Calculated properties

[HSE06-D3(BJ)//r2SCAN+rVV10] bare amorphous Al2O3, reaction MoCl5 → MoCl4* + Cl*, 1.11 nm² cell (remark: not checked against measurements; one patch of a glass that a learned potential made): reaction energy (from the separated reactants to the adsorbed products) = -3.33 eV
[optB88-vdW//rev-vdW-DF2] Ru(C6H6)(chd)* dissociation to Ru(C6H6)* + chd* on the (10-15) surface of ruthenium, chd: 1,3-cyclohexadiene (remark: this method puts whole depositions too far uphill): reaction energy (each species adsorbed separately) = -2.32 eV
[r2SCAN+rVV10] amorphous HfO2 with 6.7×10¹⁴ OH/cm², reaction O-H* + HfCp(NMe2)3 → O-Hf(C5H5)(NMe2)2* + HNMe2 (HfCp(NMe2)3 = (cyclopentadienyl)tris(dimethylamido)hafnium) at a full inhibitor layer of butylamine (bound by BuNH2 + OH* → C4H10N* + H2O; 4.2 per nm²), less one molecule per cell,, 1.19 nm² cell (remark: not checked against measurements; a surface atom is drawn up, over an unknown barrier; one patch of a glass that a learned potential made; the separated products may be too high): reaction energy (from the separated reactants to the separated products) = 0.09 eV
[r2SCAN+rVV10//rev-vdW-DF2] the reaction CH3C(CH2)NH2* → CH2C(CH2)NH2* + H* on Cu(111) (remark: not checked against measurements): reaction energy (each species adsorbed separately) = 0.11 eV
[RPBE//rev-vdW-DF2] CO2* → CO* + O* on Al/Ir-terminated IrAl(110) (remark: not checked against measurements): reaction energy (each species adsorbed separately) = -1.40 eV
[rev-vdW-DF2] CHCHCHCHC* fragmentation step giving CHCHCHC* + CH* on a TiN(100) slab with an N/Ti mixed termination (remark: not checked against measurements): reaction energy (each species adsorbed separately) = 0.88 eV
[r2SCAN+rVV10] Re(0001) at a terrace loading of 1.0 F/nm², etch step *ReF + *F → ReF2(g) (the Re is an adatom, and takes F from the terrace), 1.05 nm² cell (remark: not checked against measurements; the open-shell product is less sure): reaction energy (to the separated products) = 5.66 eV, desorption energy of the gaseous product = 5.68 eV
[rev-vdW-DF2] reaction cyclo[C(C)CCHCHCH]* → CCHCHCHCC* on Al/Sc-terminated Al3Sc(111) (remark: not checked against measurements): reaction energy (each species adsorbed separately) = 0.57 eV
[rev-vdW-DF2//r2SCAN+rVV10] amorphous TiO2 with 4.1×10¹⁴ OH/cm², reaction C4H9S* + H* → BuSH at a full inhibitor layer of butanethiol (bound by BuSH + OH* → C4H9S* + H2O; 2.7 per nm²), 1.46 nm² cell (remark: r2SCAN+rVV10 missed its lab check on layers' densities and losses; one patch of a glass that a learned potential made; the reference surface relaxed to a lower form): reaction energy (to the adsorbed products) = -0.31 eV, reaction energy (to the separated products) = 0.59 eV, desorption energy of the gaseous product = 0.90 eV
[RPBE//rev-vdW-DF2] CNH2* → CNH* + H* on the Si/Ti-terminated C54-TiSi2(131) surface (lattice parameters a < b < c) (remark: not checked against measurements): reaction energy (each species adsorbed separately) = 0.33 eV
[rev-vdW-DF2//r2SCAN+rVV10] clean tungsten (110) surface, reaction C3H9Si* + H2O → C3H10OSi + H* at a full inhibitor layer of chlorotrimethylsilane (bound by SiMe3Cl → SiC3H9* + Cl*; 2.0 per nm²), 1.48 nm² cell (remark: r2SCAN+rVV10 missed its lab check on layers' densities and losses): reaction energy (from the separated reactants to the adsorbed products) = -1.31 eV, reaction energy (from the separated reactants to the separated products) = -0.26 eV, desorption energy of the gaseous product = 1.05 eV
[r2SCAN+rVV10//rev-vdW-DF2] the reaction Mo(CH2CHCH2)Cp(CO)* → Mo(CH2CHCH2)(CO)* + (Cp)* on Mo(111) (remark: this method puts whole depositions too far uphill): reaction energy (each species adsorbed separately) = -0.41 eV
[r2SCAN+rVV10] amorphous SiBCN with 8% H (modelled as Si28B24N54C8H10), reaction B-C + NH3 → B-NH2 + H-C of one molecule with one B-C bond, at one 1.55 Å bond picked as typical, with the attacked B bonded to 2 N and 1 C, and the leaving C to 2 B and 2 Si at angles of 99°, 111° and 118° to the bond (remark: this method missed its lab check on reaction energies; the glass is a bond-switching model; this glass's gap and easiest reactions may be those of defects): reaction energy (from the free gas and the empty glass, negative if favourable) = 0.00 eV
[optB88-vdW//rev-vdW-DF2] H* + Ta(C2H5)Br4* → C2H6* + TaBr4* on Al-terminated Al3Ta(110) (remark: this method puts whole depositions too far uphill): reaction energy (each species adsorbed separately) = -1.55 eV
[RPBE//rev-vdW-DF2] reaction Ni(dmap)* → Ni* + dmap* on Ni-terminated δ-Ni2Si(100) (axes b < a < c), dmap: 1-dimethylamino-2-propoxide (remark: this method puts whole depositions too far uphill): reaction energy (each species adsorbed separately) = 0.06 eV
[RPBE//rev-vdW-DF2] CNC(CH3)NC* → CNC(CH2)NC* + H* on Co/Si-terminated CoSi(100) (remark: not checked against measurements): reaction energy (each species adsorbed separately) = 0.27 eV